Calculated properties

- IrRh (Pmmn), neutral Rh vacancy, 32-atom cell: DFT (PBEsol) density of states within about 0.4 eV of the Fermi level 1.081 states/eV per atom
- PbCa3H2 (Cmcm, No. 63), (110)-oriented surface, 6.9 Å film: r2SCAN meta-GGA work function 2.97 eV
- SnGe4SiN8 (I-4, No. 82): r2SCAN meta-GGA lattice constant a 6.863 Å, lattice constant c 6.888 Å
- TlAgLi2Cl6 (R3, No. 146), In_Tl, 1 in 4: DFT-LDA (remark: doubtful: it includes the strain energy of another functional's geometry) substitution energy -1.70 eV
- In3S4 (P-1, No. 2), B_i[0], 35-atom cell: HSE06 hybrid DFT density of states within about 0.4 eV of the Fermi level 0.112 states/eV per atom
- Cs5CuSb2 (R-3m): HSE06 hybrid DFT calculated smallest direct gap 1.872 eV
- Ru2CaP2 (I4/mmm, No. 139), Va_Ca[0], 25-atom cell: DFT (PBEsol) density of states within about 0.4 eV of the Fermi level 0.383 states/eV per atom
- ZrHf3Sc4N8 (R-3m, No. 166): DFT (PBEsol) density of states within about 0.4 eV of the Fermi level 0.224 states/eV per atom
- Ni2Hf2Mg, film with its surfaces parallel to the (100) planes, about 7 Å thick (on the ordered crystal's own axes): rev-vdW-DF2 density of states within about 0.2 eV of the Fermi level 0.808 states/eV per atom
- PtMgBaGe2 (I-4m2, No. 119), (100)-oriented surface, 4.4 Å film: SG4 (remark: doubtful: it includes the strain energy of another functional's geometry) surface energy 0.80 J/m2
- CuMoTi2 (P4/mmm, No. 123), (110)-oriented surface, 6.7 Å film: HSE06 hybrid DFT calculated band gap 0.00 eV
- Fe2ZnAl (P4/mmm): PET-OMat-S (machine-learned potential) elastic constant C44 83.67 GPa, Poisson's ratio (Hill average) 0.337
- TaLaBa2O6 (R-3, No. 148), Mg_Ba, 12.5% Mg: DSH calculated widest gap near the Fermi level 6.313 eV, calculated gap between filled and empty levels 6.313 eV
- Al2NdGe2 (P-3m1, No. 164): TM (remark: doubtful: it includes the strain energy of another functional's geometry) energy of formation -0.48 eV/atom
- PtIrZr2Si2 (Pmn21, No. 31), (100)-oriented surface, 7.8 Å film: r2SCAN meta-GGA surface energy 2.47 J/m2
- CoNbHfSi2 (C2/m, No. 12): r2SCAN meta-GGA density of states within about 0.2 eV of the Fermi level 0.533 states/eV per atom
- CuAgGeSe3 (Cc, No. 9), (010)-oriented surface, 12.1 Å film: r2SCAN+D3(BJ) (remark: doubtful: it includes the strain energy of another functional's geometry) surface energy 0.50 J/m2
- InPt2U2 (P4/mbm, No. 127), (100)-oriented surface, 3.8 Å film: HSE06 hybrid DFT (remark: not the ground state) calculated band gap 0.00 eV; vs measured: bulk InPt2U2 (U3Si2 type, P4/mbm): band gap = 0 eV (a metal, no gap)
- FeAl3La4C4N4 (I-42m, No. 121): MACE-MPA-0 (machine-learned potential) elastic Debye temperature 433.6 K
- Sn2Co2CuAg3 (R-3m, No. 166), Va_Sn[0], 32-atom cell, from the pure elements: HSE06 hybrid DFT (remark: doubtful: it includes the strain energy of another functional's geometry) defect formation energy 0.18 eV
- Bi2AgS3F (P21/m, No. 11), (010)-oriented surface, 3.9 Å film: r2SCAN meta-GGA surface energy 0.28 J/m2
- Co2Os2Ga (Cm): WC (remark: doubtful: it includes the strain energy of another functional's geometry) energy of mixing from Os4Ga and Co4Ga in the I4/m structure -10.52 meV/atom
- In2Hf4BN (P-3m1, No. 164): PET-MAD-S 1.6 (machine-learned potential) energy of formation -0.83 eV/atom
- LiGaSi2O6 (C2/c), Ge substituting for Si, 1 in 8: PBEsol+D3(BJ) calculated widest gap near the Fermi level 4.208 eV, calculated gap between filled and empty levels 4.208 eV